Calculated properties

| crystal | space group | system | method | remark | result |
|---|---|---|---|---|---|
| adsorbed layer of N atoms on Si-terminated C54-TiSi2(111) | - | slab cell with a surface area of 1.36 nm² | optB88-vdW//rev-vdW-DF2 | not checked against measurements | mean formation energy per adsorbate (0.7 per nm², against N2(g)) -1.26 eV; mean formation energy per adsorbate (2.2 per nm², against N2(g)) -1.37 eV; mean formation energy per adsorbate (4.4 per nm², against N2(g)) -1.41 eV |
| tetragonal PbTiO3 | P4mm | - | r²SCAN+rVV10 with PBEsol's Born charges and ε∞ | this method missed its lab check; functionals give different forms of the perovskite cell; the cell is polar, so this may be a frozen ferroelectric's response | static dielectric constant (at 0 K) 68.4 |
| Al3 Sc1 | #221 | freestanding 3.06-nm-thick (100)-oriented thin film, 15 atomic planes, top and bottom surfaces terminated by aluminum | RPBE on rescaled r²SCAN geometries | - | density of states at the Fermi level 0.313 states/(eV atom) |
| the reaction AlBrI* → AlBr* + I* on Al-terminated Al3Ta(110) | - | - | RPBE//rev-vdW-DF2 | - | activation barrier from the adsorbed reactant 0.50 eV |
| c-Si | - | substitutional boron dopant, in the q = -1 charge state | r²SCAN | - | distance from B to Si (the 4 nearest Si) 2.08 Å; stretching force constant between B and Si (the 4 nearest Si) 6.3 eV/Å² |
| surface reaction Al(CH3)2Cl(ads) → Al(CH3)2(ads) + Cl(ads) on NiAl(110) (Al/Ni termination, Al precoverage 12.8 nm⁻²) | - | slab cell with a surface area of 0.94 nm² | harmonic transition-state theory on RPBE//rev-vdW-DF2 | may be too fast, as any rise to the separated fragments isn't counted; further bonds break past the saddle | log10 of the forward rate constant in s⁻¹ (200 °C) 9.4; log10 of the forward rate constant in s⁻¹ (300 °C) 10.0; log10 of the forward rate constant in s⁻¹ (400 °C) 10.4; log10 of the reaction probability per collision from the gas (300 °C) -3.7 |
| gas-phase reaction AlMe2(nBu) → AlHMe2 + C4H8 | - | C4H8: 1-butene | r²SCAN-D4//PBE0-D3(BJ) | the same calculation in ωB97M-V missed its lab check; the saddle lies below the separated products | activation enthalpy at 298 K (one step) 100.9 kJ/mol |
| O_i in an a-Al2O3 stack with TaN(001) electrodes on both sides | - | separation of 1.8 Å from the electrode's top atomic plane facing interface 2, areal concentration 8.0×10¹³ cm⁻² | HSE | one site in one model; not checked against measurements | formation energy at the electrode's Fermi level (against O2 molecules) -5.32 eV |
| amorphous HfO2 with 6.7×10¹⁴ OH/cm² | - | reaction O-[C3H9Si]* + Hf(NMe2)4 → O-Hf(NMe2)3* + [C3H9Si]NMe2 (Hf(NMe2)4 = tetrakis(dimethylamido)hafnium) at a full inhibitor layer of (diethylamino)trimethylsilane (bound by SiMe3(NEt2) + H* → SiC3H9* + C4H11N; 2.5 per nm²), less one molecule per cell,, in-plane cell area 1.19 nm² | r²SCAN+rVV10 | not checked against measurements; one patch of a glass that a learned potential made; other bonds change too | reaction energy (from the separated reactants to the adsorbed products) -1.42 eV; reaction energy (from the separated reactants to the separated products) -0.49 eV |
| a free-standing (001) film of 6 cation layers cut from polar orthorhombic (Pca21) Hf0.5Zr0.5O2 | - | polar axis c, Hf and Zr in alternate planes, with 1 × (O replaced by NH) on each face per 26 Å² cell, faces named by its polarization as cut | r²SCAN+rVV10 | not checked against measurements; the film left that phase as it relaxed, and what it became depends on the search | spacing between cation layers 1 and 2 (counted from the polarization's positive face) 2.635 Å; spacing between cation layers 2 and 3 (counted from the polarization's positive face) 2.649 Å; spacing between cation layers 3 and 4 (counted from the polarization's positive face) 2.627 Å; spacing between cation layers 4 and 5 (counted from the polarization's positive face) 2.645 Å; spacing between cation layers 5 and 6 (counted from the polarization's positive face) 2.623 Å |
| the gas-phase dissociative ionization e⁻ + WEtCl5 → WCl5⁺ + C2H5 + 2 e⁻ | - | - | r²SCAN-D4//ωB97X-D3(BJ) | not checked against measurements | thermochemical threshold energy at 0 K 9.26 eV |
| bare copper(111) | - | (cyclopentadienyl)tris(dimethylamido)hafnium adsorbed on a full inhibitor layer of 2,2,6,6-tetramethyl-3,5-heptanedione (enol) (bound by Hthd → C11H19O2* + ½ H2; 1.3 per nm²), in-plane cell area 1.48 nm² | transition-state theory on rev-vdW-DF2//r²SCAN+rVV10 | not checked against measurements; the inhibitors move aside, over an unknown barrier; with estimated vibrations | Arrhenius activation energy of molecular desorption (250 °C) 0.67 eV; log10 of the rate constant of molecular desorption in s⁻¹ (150 °C) 11.1; log10 of the rate constant of molecular desorption in s⁻¹ (250 °C) 12.6 |